DFT results

Ti<sub>2</sub>Nb<sub>3</sub>O<sub>19</sub>P<sub>3</sub> (space group P2/c), Na interstitial (Na<sub>i</sub>) | DFT (r2SCAN) (remark: may include the filling of a band) | binding energy of one added Na atom 0.60 eV | voltage for one added Na atom 0.60 V
CaNa<sub>12</sub>O<sub>7</sub> (space group R-3) | G0W0@r2SCAN | calculated band gap by G0W0 3.98 eV
LaC<sub>9</sub> (space group R-3m), treated as non-magnetic | r2SCAN+D4 | density 3.94 g/cm³ | states at Fermi level 0.225 per eV per atom
zinc cyanamide (space group I-4m2) | the study of doping limits (r2SCAN, against HSE06's band edges) | p-type doping limit above the valence-band top 0.42 eV | n-type doping limit below the conduction-band bottom 0.58 eV
TaFeGe (space group F-43m), (100) surface | DFT (r2SCAN) | work function 3.51 eV
Al<sub>2</sub>MgCaTe<sub>2</sub>S<sub>3</sub> (space group P3m1) | r2SCAN+rVV10 | bulk modulus 35 GPa
PdTi4Te8 (space group C2/m) | DFT (r2SCAN) | bulk modulus 46 GPa
OsV<sub>15</sub>B<sub>16</sub> (space group P-4m2) | DFT (r2SCAN) | volume 9.0 Å³/atom
Ti2NbTc2 (space group R-3m) | DFT (r2SCAN) | calculated band gap 0.00 eV
Ag<sub>2</sub>BeSiTe<sub>4</sub> (space group I-4), carriers: holes | HSE06 with spin-orbit coupling where it matters, averaged at 300 K, over all directions | mean hole mass in HSE06 0.40 mₑ
VTiB<sub>2</sub>C (space group R-3m) | DFT (r2SCAN) | volume 8.7 Å³/atom
Cd<sub>3</sub>I<sub>5</sub> (space group C2/m) | a fit to the RPA's screening (on r2SCAN's bands) | inverse range of the screening 1.16 Å⁻¹
Ti4W6O25 (space group Cmc21) | r2SCAN+U | formation energy -2.51 eV/atom
SnHgCu<sub>2</sub>Te<sub>3</sub>Se (space group Cm) | r2SCAN+rVV10 | elongation of the equilibrium shape 1.02 | flatness of the equilibrium shape 1.08 | mean surface energy of the equilibrium shape 0.46 J/m² | formation energy of a 5 nm particle -0.094 eV per atom | sphericity of the equilibrium shape 0.96
Bi<sub>6</sub>Au<sub>11</sub>ReSb<sub>12</sub>Te<sub>6</sub> (space group P-3) | DFT (r2SCAN) | calculated band gap 0.00 eV
TlPd<sub>4</sub>Sb<sub>12</sub>(301) surface (space group Im-3) | DFT (r2SCAN) | surface energy 0.52 J/m2
lithium borocarbide(0001) surface (space group P-6m2) | DFT (r2SCAN) | work function 1.86 eV
RhCo<sub>5</sub>Ta<sub>2</sub> (space group P4/mmm) | DFT (r2SCAN) | largest atomic moment 1.13 μB | magnetisation 0.43 T | size of the spin polarisation at Fermi level 91 % | lead of parallel spins over the best other order 9 meV per magnetic atom
RhLu<sub>7</sub>Ge<sub>4</sub>O<sub>20</sub>(10-1) surface (space group P1) | DFT (r2SCAN) | surface energy 1.13 J/m2
PaNaO<sub>3</sub> (space group Pnma) | DFT (r2SCAN) | hole self-trapping energy 0.12 eV | depth of the self-trapped hole's level 0.95 eV
SnPtZr(100) surface (space group F-43m) | the study of a molecule's splitting in DFT (r2SCAN, on a path from the gas that only a learned potential relaxed) (remark: on (100)) | barrier to splitting gaseous H2 in r2SCAN 0 eV
Sr2In2Ta3O10 (space group I4/mmm) | r2SCAN+rVV10 | density 6.93 g/cm³ | energy above competing phases 74 meV/atom | cohesive energy 6.57 eV/atom | states at Fermi level 0.09 per eV per atom
Ga<sub>18</sub>Zr<sub>36</sub>N<sub>19</sub> (space group P-6m2) | DFT (r2SCAN) | formation energy -1.26 eV/atom
PtIr<sub>2</sub>K<sub>2</sub>Ge<sub>3</sub> (space group Cmcm) | DFT (r2SCAN) | calculated band gap 0.00 eV
SnHf<sub>10</sub>O<sub>21</sub> (space group P-1) | DFT (r2SCAN) | formation energy -3.62 eV/atom
Sn<sub>2</sub>RuSc<sub>3</sub>Ca<sub>2</sub> (space group P4/mmm) | DFT (r2SCAN) | volume 25.5 Å³/atom
ordered CdTe<sub>0.8</sub>Se<sub>0.2</sub> (space group P3m1), H interstitial (H<sub>i</sub>) | the study of a defect (r2SCAN+rVV10, against HSE06's band edges) | defect's formation energy in mid-gap, under the growth that favours it 1.50 eV
ZrSc<sub>2</sub>B<sub>5</sub> (space group Cmcm) | DFT (r2SCAN) | volume 10.9 Å³/atom
Cu<sub>23</sub>PbGeAs<sub>7</sub>S<sub>32</sub> (space group Cm) | DFT (r2SCAN) | volume 18.6 Å³/atom
HfZnCa<sub>2</sub>O<sub>5</sub> (space group Pnma) | DFT (r2SCAN) | shear modulus 59 GPa | Young's modulus 154 GPa
Bi<sub>3</sub>Sb<sub>2</sub>Br<sub>5</sub>F<sub>10</sub> (space group C2/m) | r2SCAN+rVV10 | net magnetic moment 0.00 μB/atom
MnThSi (space group Pnma) | DFT (r2SCAN) | shear modulus 56 GPa | Young's modulus 138 GPa